DFT results

formula, space group, case, theory, remark, result
ZnTeO4, P2/c, (010) surface, r2SCAN, -, VBM depth below vacuum 7.91 eV
tetragonal ScZr2Sb, P42/mmc, -, PBEsol, -, calculated energy gap 0.00 eV
stannite Cu2ZnGeS4, I-42m, (110) surface, r2SCAN, may be polar, surface energy γ 0.62 J/m^2
orthorhombic Ti5VRh6, Immm, (123) facet, r2SCAN, -, work function Φ 4.34 eV